First-principles data

BEEF-vdW on rescaled rev-vdW-DF2 geometries gives substitutional F at the Sc site 2.6 Å below the Al/Sc-terminated Al3Sc(111) surface (F shifts off the site during geometry optimization) (remark: the same calculation in rev-vdW-DF2 missed its lab check on pure metals) a substitution energy (F taken from gaseous HF minus ½ H2, Sc returned to solid Sc) of 1.97 eV and a segregation energy (from the like site 4.9 Å deep, negative if this site is favored) of -0.51 eV.
LC-ωPBE-D3(BJ)/SMD//B3LYP-D4 with no outer waters predicts that the aqueous equilibrium [MoO(O2)2(OH)]⁻ + H2O2 ⇌ [MoO(HO2)(O2)2(H2O)]⁻ (ligand, in any protonation state: peroxide) (remark: not checked against measurements, and ωB97M-V/SMD's mean absolute error on binding constants is 8.1 log units) has a log10 of the equilibrium constant at 25 °C of -2.4.